According to r²SCAN, an O vacancy near the amorphous Al2O3/β-Ga2O3(-201) interface (3.4 Å deep in the a-Al2O3 layer measured from interface 2, bonded to 3 Al) (remark: one site in one model; shallow levels aren't counted; a nearby site is lower; a lower state of another sort isn't counted; a lower structure may be missing) has a stable charge across the gap of β-Ga2O3 of 2 e.